First-principles data

Compound; Space group; Functional; Remark; Resistivity at 600 K by DMFT [μΩ cm]; Seebeck coefficient at 600 K by DMFT [μV/K]
CoRu3; Cmmm; r2SCAN+DMFT at 600 K with a fixed double counting, paramagnetic, with an assumed rate for phonons; with mostly assumed scattering; 10; 7.1